Calculated properties

When the (11-20) surface plane of magnesium nickel oxide MgNiO2 (space group R-3m) (slab thickness = 7.4 Å) is calculated with PET-OMat-S (machine-learned potential), the surface energy is 2.09 J/m^2.
We ran PBE on a (001)-oriented scheelite-type O4SiZr surface (slab thickness = 10.5 Å) and found that its CBM depth below vacuum is 3.22 eV.
When In3AlGa2P3As3 (space group P31m) is calculated with PBE, the polycrystalline shear modulus in the Voigt-Reuss-Hill approximation is 32.34 GPa, the Hill Young's modulus EH is 81.66 GPa, the maximum zone-centre vibrational frequency of the computational cell is 346.2 1/cm, the energy of mixing ΔE_mix (reference states: InGaPAs and InAlPAs, both in space group P3m1) is 1.344 meV/atom, the ν_VRH is 0.263 and the estimated Vickers hardness (empirical correlation) is 4.883 GPa.
When Ta at the W position (Ta(W)) in ω-B2W (25% Ta substitution) is calculated with PBE, the N(E) within ~0.4 eV of EF is 0.266 states/eV per atom.
When the lead tin selenide PbSn4Se5 (space group I4/mmm) is calculated with LDA (remark: doubtful: it includes the strain energy of another functional's geometry), the formation energy from the elements is -0.38 eV per atom.
When a (001)-oriented intermetallic NbAl12 surface (space group Im-3) (slab thickness = 11.4 Å) is calculated with LDA, the work function φ is 4.06 eV.
When a neutral Bi vacancy (V(Bi)) in ordered Sr2Au2As0.5P0.5Bi (space group Imm2) (24-atom host supercell, chemical potentials taken from the elemental phases) is calculated with PBE (remark: doubtful: it includes the strain energy of another functional's geometry), the formation energy is 0.32 eV.
When intermetallic PtCoCu4Ni2 (space group P4/mmm) is calculated with revPBE, the net magnetic moment μ is 0.33 Bohr magnetons per atom.
We ran PBE+D3(BJ) on Br6CsRbTe (space group F-43m) and found that its theoretical bandgap is 2.11 eV.
We ran SCAN on an isolated sheet of BiSbSeTe2 and found that its E_vac − E_VBM is 5.39 eV.
When the manganese vanadium oxide MnVO3 (space group R3c) is calculated with r2SCAN, the formation energy from the elements is -2.40 eV per atom.
When a (10-10)-oriented wurtzite SZn surface (slab thickness = 13.1 Å) is calculated with r2SCAN, the average nearest-neighbor distance is 2.287 angstrom, the separation of the film's two opposite outermost atomic planes is 11.27 angstrom and the shortest nearest-neighbor distance is 2.203 angstrom.
We ran PBEsol on a neutral Al-on-Ga antisite (Al(Ga)) (site 1 of 2) in ordered Ga0.5Al0.5P (space group R3m) (-2.4% equibiaxial strain in (0001) ∥ cubic {111}, supercell size: 32 atoms, pure elemental reservoirs) and found that its formation energy is -0.32 eV.
When an isolated sheet of Ga3Se2Te is calculated with PBE+D3(BJ), the E_vac − E_VBM is 5.59 eV.
We ran PBE on a thin (11-20)-oriented layer of yttrium carbide Y2C (approximately 7 Å thick) and found that its N(E) within ~0.2 eV of EF is 0.884 states/eV per atom.
When ordered MgAg2Si0.5Ge0.5Te4 (space group C2) is calculated with PBEsol, the me* is 0.08 m_e.